Simulation summary

r²SCAN predicts that Ba3Y2P4 [Pnnm] has a density of 3.99 g/cm³, an energy above competing phases of 126 meV/atom and a cohesive energy of 4.50 eV/atom.

r2SCAN+rVV10 gives Bi7CoO6(BO3)4 [P1] a density of 6.89 g/cm³, an energy above competing phases of 139 meV/atom and a cohesive energy of 4.99 eV/atom.

In the lab, RuSbS (P21/c) shows a density of 7.76 g/cm³ (arsenopyrite type, 298 K, X-ray density). r2SCAN+rVV10 gives arsenopyrite-type RuSbS a density of 7.70 g/cm³, an energy above competing phases of -36 meV/atom and a cohesive energy of 4.74 eV/atom.

r²SCAN gives CaCrAs [P4/nmm] a density of 4.42 g/cm³, an energy above competing phases of 33 meV/atom, a cohesive energy of 3.65 eV/atom and a states at Fermi level of 0.08 per eV per atom.

r²SCAN predicts that Sc2SnGe [P63/mmc] has a density of 4.88 g/cm³, an energy above competing phases of 153 meV/atom, a cohesive energy of 4.44 eV/atom and a states at Fermi level of 0.43 per eV per atom.

PBEsol predicts that Mn2FeAl3 [P-3m1] has a density of 5.62 g/cm³ and a states at Fermi level of 0.76 per eV per atom.

r²SCAN gives VRuRhIr [Pmmm] a density of 13.70 g/cm³, an energy above competing phases of 17 meV/atom, a cohesive energy of 6.26 eV/atom and a states at Fermi level of 0.75 per eV per atom.

r²SCAN gives SiB5C [Cm] a density of 2.64 g/cm³, an energy above competing phases of 81 meV/atom and a cohesive energy of 6.20 eV/atom.

r2SCAN+rVV10 predicts that Sr2SnC3 [Pmm2] has a density of 4.45 g/cm³, an energy above competing phases of 256 meV/atom, a cohesive energy of 5.21 eV/atom and a states at Fermi level of 0.35 per eV per atom.

Measurements on BaH2 (distorted PbCl2 type, Pnma) find a density of 4.15 g/cm³. r²SCAN predicts that hexagonal barium hydride has a density of 4.52 g/cm³, an energy above competing phases of 20 meV/atom and a cohesive energy of 2.85 eV/atom.

r2SCAN+rVV10 predicts that BiO2 [C2/c] has a density of 9.54 g/cm³, an energy above competing phases of -13 meV/atom and a cohesive energy of 3.92 eV/atom.

r²SCAN gives YMo5 [P4/mmm] a density of 9.04 g/cm³, an energy above competing phases of 198 meV/atom, a cohesive energy of 5.18 eV/atom and a states at Fermi level of 0.72 per eV per atom.